molybdenum disulfide, 2D form, +2.4% equibiaxial in-plane strain by HSE06@PBE → E_vac − E_CBM 4.14 eV
Ga3P3H2, sheet by r2SCAN (remark: doubtful) → E_vac − E_CBM 1.85 eV
InGaSSe, sheet by BLYP (remark: doubtful) → E_vac − E_CBM 4.76 eV
platinum ditelluride, 2D form by HSE06 → E_vac − E_CBM 3.93 eV
Bi2Se2Te, 2D form by r2SCAN → E_vac − E_CBM 4.57 eV
CdPbO2, 2D form, -1% equibiaxial in-plane strain by rev-vdW-DF2 (remark: doubtful) → E_vac − E_CBM 2.82 eV
In2GaAlSe6, 2D form, +3% equibiaxial in-plane strain by PBEsol → E_vac − E_CBM 4.54 eV
Bi3SbTe6, sheet, -3% biaxial strain in its plane by r2SCAN → E_vac − E_CBM 3.70 eV